CuSe2, (10-10) film, about 10 Å thick by r2SCAN meta-GGA => DOS near EF (about ±0.2 eV) 0.531 states/eV per atom